Relaxed structures from a DFT study of the reaction CH3CH2OH* → CH2CH2OH* + H* on Ir(111) precovered with 7.8 Cl per nm²

They can include metastable forms and reference structures, such as a clean host or a free molecule. Learned potentials proposed many of the starting structures, and made any amorphous part.

A slab (Cl8Ir96), relaxed in rev-vdW-DF2 with the first 64 atoms held:
104
Lattice="10.9144 0 0 -5.4572 9.4522 0 0 0 30" pbc="T T F"
Ir 1.364 0.788 6
Ir 4.093 0.788 6
Ir 6.822 0.788 6
Ir 9.55 0.788 6
Ir 0 3.151 6
Ir 2.729 3.151 6
Ir 5.457 3.151 6
Ir 8.186 3.151 6
Ir -1.364 5.514 6
Ir 1.364 5.514 6
Ir 4.093 5.514 6
Ir 6.822 5.514 6
Ir -2.729 7.877 6
Ir 0 7.877 6
Ir 2.729 7.877 6
Ir 5.457 7.877 6
Ir 0 0 8.228
Ir 2.729 0 8.228
Ir 5.457 0 8.228
Ir 8.186 0 8.228
Ir -1.364 2.363 8.228
Ir 1.364 2.363 8.228
Ir 4.093 2.363 8.228
Ir 6.822 2.363 8.228
Ir -2.729 4.726 8.228
Ir 0 4.726 8.228
Ir 2.729 4.726 8.228
Ir 5.457 4.726 8.228
Ir -4.093 7.089 8.228
Ir -1.364 7.089 8.228
Ir 1.364 7.089 8.228
Ir 4.093 7.089 8.228
Ir 0 1.575 10.456
Ir 2.729 1.575 10.456
Ir 5.457 1.575 10.456
Ir 8.186 1.575 10.456
Ir -1.364 3.938 10.456
Ir 1.364 3.938 10.456
Ir 4.093 3.938 10.456
Ir 6.822 3.938 10.456
Ir -2.729 6.301 10.456
Ir 0 6.301 10.456
Ir 2.729 6.301 10.456
Ir 5.457 6.301 10.456
Ir -4.093 8.665 10.456
Ir -1.364 8.665 10.456
Ir 1.364 8.665 10.456
Ir 4.093 8.665 10.456
Ir 1.364 0.788 12.684
Ir 4.093 0.788 12.684
Ir 6.822 0.788 12.684
Ir 9.55 0.788 12.684
Ir 0 3.151 12.684
Ir 2.729 3.151 12.684
Ir 5.457 3.151 12.684
Ir 8.186 3.151 12.684
Ir -1.364 5.514 12.684
Ir 1.364 5.514 12.684
Ir 4.093 5.514 12.684
Ir 6.822 5.514 12.684
Ir -2.729 7.877 12.684
Ir 0 7.877 12.684
Ir 2.729 7.877 12.684
Ir 5.457 7.877 12.684
Ir 9.549 2.335 14.943
Ir 1.374 2.36 14.881
Ir 6.824 2.376 14.911
Ir -2.708 4.713 14.906
Ir 0.001 4.727 14.887
Ir 2.726 4.705 14.946
Ir 5.445 4.711 14.901
Ir -4.09 7.099 14.905
Ir -1.375 7.08 14.938
Ir 1.371 7.09 14.859
Ir 4.106 7.069 14.943
Ir -2.71 9.446 14.896
Ir 0.004 9.447 14.925
Ir 2.731 9.442 14.923
Ir 5.448 9.443 14.892
Ir 4.096 2.348 14.965
Ir -0.021 1.544 17.047
Ir 1.376 8.623 17.044
Ir 2.758 1.573 17.078
Ir 5.477 1.582 17.109
Ir 8.189 1.583 17.113
Ir -1.347 3.936 17.101
Ir 1.349 3.938 17.092
Ir 6.837 3.928 17.058
Ir -2.702 6.302 17.08
Ir 0.007 6.306 17.055
Ir 2.737 6.284 17.079
Ir 5.448 6.303 17.073
Ir -4.083 8.632 17.06
Ir -1.352 8.65 17.146
Ir 4.084 3.924 17.159
Ir 4.102 8.646 17.155
Cl 1.393 0.792 18.955
Cl 6.869 5.535 19.004
Cl 1.41 6.978 19.019
Cl 6.845 1.472 19.139
Cl -0.063 3.862 19.157
Cl 3.938 3.871 19.471
Cl -1.378 8.569 19.467
Cl 4.165 8.573 19.476
